| Compound | Symmetry | System | Theory | Remark | Mean electron mass [electron masses] |
|---|---|---|---|---|---|
| ScInSiGeO7 | P1 | - | DFT-PBEsol | - | 0.43 |
| ZrGe2Si3N8 | C2 | - | DFT-PBEsol | - | 0.45 |
| ordered ZnSe0.5Te0.5 | P3m1 | -1.2% [0001] uniaxial strain | DFT-PBE | - | 0.08 |
| HfGeSi2O8 | Pm | -1.5% (010) biaxial strain | optB86b-vdW | - | 0.61 |
| MgCd2HgTe4 | Cm | - | DFT-PBEsol | - | 0.06 |
| ordered Hf0.5Zr0.5Se2 | - | two-dimensional structure | DFT-PBEsol | doubtful | 0.28 |
| Ba2LaSbO6 | R-3 | +2% biaxial strain in the (0001) plane, other dimensions held | DFT (LDA) | doubtful | 0.66 |
| In2Al5AsSb4P2 | Cm | - | DFT-PBEsol | - | 0.10 |
| ordered Sc0.5In0.5N | R-3m | uniaxially strained by +3% along [0001], zero transverse strain | DFT (r2SCAN) | - | 0.69 |
| ordered Sc0.8In0.2N | C2/m | - | DFT-PBEsol | - | 0.41 |
| Y2In3AlN6 | Cm | - | revTPSS | - | 0.08 |
| In2Si2O7 | C2/m | - | DFT-PBEsol | - | 0.35 |
| In3Ga2Al3N8 | Pm | - | DFT (LDA) | - | 0.17 |
| SnPtS4 | C2/m | +1.5% (001) biaxial strain | optB88-vdW | - | 0.44 |
| Cu2InGaO4 | P2/m | - | PW91 | - | 0.42 |
| SnZnO2 | P4mm | at p = 3 GPa | rVV10 | - | 0.49 |
| MoAsF | R3m | +1.5% [1-100] uniaxial strain | PBE+D3(BJ) | doubtful | 0.92 |
| Al3P2As | P3m1 | - | revTPSS | - | 0.31 |
| Cs2Zn3ZrF12 | R-3m | - | DFT-PBE | - | 0.54 |
| Cd2SeSO8 | Amm2 | -0.8% (001) biaxial strain | DFT-PBE | - | 0.40 |
| La2ScAlO6 | C2/m | - | DFT-PBEsol | - | 0.87 |
| MgScYO4 | Aem2 | at p = 12 GPa | DFT (r2SCAN) | - | 1.15 |
| NaCuS | P4/nmm | - | DFT (LDA) | - | 0.12 |
| SnGeBi2Te5 | R3m | - | LDA (VWN) | doubtful: the gap is so narrow that the bands may be inverted | 0.18 |